Computed values

Crystal & System & Method & Remark & Relaxation volume [Å³] \\
\hline
face-centered cubic Pt & Pt vacancy, most stable configuration on the diffusion path & RPBE & the same calculation in PBEsol missed its lab check & -6.9 \\